Formula, Symmetry, Case, Theory, Remark, Result, expt.
FeCu12In3, "P4/mmm, #123", under uniaxial strain of +3% in the [100] direction, r2SCAN, -, "density of states within about 0.4 eV of the Fermi level 0.385 states/eV per atom; spin polarisation near the Fermi level -28.86 %; largest spin moment on one atom 2.984 μB; uniaxial stress, positive in tension 1.190 GPa", -
PbSi5, "Fmm2, #42", -, PBEsol, -, density of states within about 0.4 eV of the Fermi level 0.138 states/eV per atom, -
RbPtO6I, "P-31m, #162", -, OFR2, -, density of states within about 0.4 eV of the Fermi level 0.471 states/eV per atom, -
ordered Sn4BiAs0.5P1.5, "Pm, #6", -, SCAN+rVV10, -, density of states within about 0.4 eV of the Fermi level 0.359 states/eV per atom, -
V6Cr2Mo3In, "Immm, #71", -, SCAN+rVV10, -, density of states within about 0.4 eV of the Fermi level 0.766 states/eV per atom, -
Pd8Ga2Bi, "C2/m, #12", -, r2SCAN, -, density of states within about 0.4 eV of the Fermi level 0.402 states/eV per atom, -
Sc8BiSbTe6, "Fmm2, #42", under uniaxial strain of +2% in the [010] direction, r2SCAN, -, "density of states within about 0.4 eV of the Fermi level 0.637 states/eV per atom; energy relative to the unstrained cell 2.444 meV/atom; uniaxial stress, positive in tension 1.344 GPa", -
CoPt3Al12, "P4/mmm, #123", -0.75% equibiaxial strain in (001), WC, -, density of states within about 0.4 eV of the Fermi level 0.402 states/eV per atom, -
Hf2TiNi4Ge4, "Immm, #71", under uniaxial strain of -0.8% in the [010] direction, r2SCAN, -, "density of states within about 0.4 eV of the Fermi level 0.403 states/eV per atom; energy relative to the unstrained cell 0.604 meV/atom; uniaxial stress, positive in tension -1.610 GPa", -
ordered NbMnRuAl0.75Ga0.25, "P-43m, #215", -, optB88-vdW, -, density of states within about 0.4 eV of the Fermi level 0.873 states/eV per atom; spin polarisation near the Fermi level -59.66 %; largest spin moment on one atom 0.922 μB, -
Nb2Mo2Cr6CoNi, P2/m, -, PBEsol, -, density of states within about 0.4 eV of the Fermi level 1.197 states/eV per atom, -
Ru2VO6, P-421m, -, r2SCAN, -, density of states within about 0.4 eV of the Fermi level 0.476 states/eV per atom, -
TaCuTe5, "Cmcm, #63", -, HSE06, doubtful, density of states within about 0.4 eV of the Fermi level 0.347 states/eV per atom, -
Nb2MoAl7Co, "Cm, #8", -, r2SCAN, -, density of states within about 0.4 eV of the Fermi level 0.399 states/eV per atom; shear modulus (Hill average) 80.24 GPa; Young's modulus (Hill average) 203.9 GPa; Poisson's ratio (Hill average) 0.270; longitudinal speed of sound in a polycrystal 6.939 km/s; transverse speed of sound in a polycrystal 3.893 km/s, -
CrTa4ZrB6, "P2/m, #10", -, optB88-vdW, -, density of states within about 0.4 eV of the Fermi level 0.299 states/eV per atom, -
CuNiO2, Pmmm, -0.5% uniaxial strain along [010], HISS, -, density of states within about 0.4 eV of the Fermi level 0.211 states/eV per atom, -
FeCoPd4Ni5, "Cm, #8", -1.5% equibiaxial strain in (001), PBEsol, -, "density of states within about 0.4 eV of the Fermi level 1.121 states/eV per atom; spin polarisation near the Fermi level -55.22 %; largest spin moment on one atom 2.902 μB; energy relative to the unstrained cell 5.483 meV/atom; mean in-plane stress, positive in tension -4.899 GPa", -
ordered NbSe0.5S0.5, "Cm, #8", "ε_biax = +2% in the (001) plane, all other strains zero", AM05, -, density of states within about 0.4 eV of the Fermi level 0.682 states/eV per atom, -
NpPd3, "P6_3/mmc, #194", -, PBEsol+SOC, -, "density of states within about 0.4 eV of the Fermi level 1.552 states/eV per atom; largest spin moment on one atom 2.923 μB; largest orbital moment on one atom, in size 4.049 μB", "NpPd3 (Pm-3m): ordered moment = 2 μB (for Np, 4.2 K)"
RhSn4, "P3_121, #152", +2% equibiaxial strain in (11-20), PBEsol, -, "density of states within about 0.4 eV of the Fermi level 0.351 states/eV per atom; energy relative to the unstrained cell 7.723 meV/atom; mean in-plane stress, positive in tension 2.635 GPa", -
Y6Co4AgAu, "I4/mmm, #139", -, PBEsol+SOC, -, "density of states within about 0.4 eV of the Fermi level 0.675 states/eV per atom; largest spin moment on one atom 0.603 μB; largest orbital moment on one atom, in size 0.051 μB", -
Hf3Sn3S2Se10, "Cm, #8", -, rev-vdW-DF2, -, density of states within about 0.4 eV of the Fermi level 0.327 states/eV per atom, -
FeCo2Ni9, "P4/mmm, #123", 4 GPa, PBEsol, -, density of states within about 0.4 eV of the Fermi level 1.234 states/eV per atom; spin polarisation near the Fermi level -68.61 %; largest spin moment on one atom 2.736 μB; magnetocrystalline anisotropy (positive for an easy axis) -0.023 meV/atom; magnetocrystalline anisotropy per volume (positive for an easy axis) -0.356 MJ/m³; orbital moment of the most magnetic element 0.051 μB, -
Ge10SiC, "Cm, #8", 1 GPa, PBEsol, -, density of states within about 0.4 eV of the Fermi level 0.115 states/eV per atom, -
Mn2Cd5Ga, Pbam, -, r2SCAN, -, density of states within about 0.4 eV of the Fermi level 0.450 states/eV per atom; spin polarisation near the Fermi level -31.48 %; largest spin moment on one atom 4.124 μB, -
Pt3Pb3STe5, "Cm, #8", -, r2SCAN, -, density of states within about 0.4 eV of the Fermi level 0.315 states/eV per atom, -
ZrTaMo2S8, Pmm2, -1% biaxial strain in the (010) plane, r2SCAN, -, density of states within about 0.4 eV of the Fermi level 0.459 states/eV per atom, -
CoRh3Cu4Al8, "Imm2, #44", +1.5% equibiaxial strain in (001), r2SCAN, -, "density of states within about 0.4 eV of the Fermi level 0.131 states/eV per atom; mean in-plane stress, positive in tension 5.368 GPa", -
ordered MgYRh2Sn0.5Si1.5, "C2/m, #12", -, PBEsol, -, density of states within about 0.4 eV of the Fermi level 0.467 states/eV per atom; energy relative to the Cm order 9.929 meV/atom, -
Rb3NiO2, "P4_2/mnm, #136", spin-restricted, MS-B86bl, -, density of states within about 0.4 eV of the Fermi level 0.941 states/eV per atom, -
C10H8Br2F2Sb2Pd, "P-1, #2", -, r2SCAN+rVV10, -, density of states within about 0.4 eV of the Fermi level 0.153 states/eV per atom, -
MnGa2Al6, P-62c, -, PBEsol, -, density of states within about 0.4 eV of the Fermi level 0.309 states/eV per atom; shear modulus (Hill average) 63.75 GPa; Young's modulus (Hill average) 156.6 GPa; highest zone-centre vibration of the computed cell 342.5 cm⁻¹; energy relative to the P-62m order with 0% unlike pairs 58.73 meV/atom; Poisson's ratio (Hill average) 0.228, -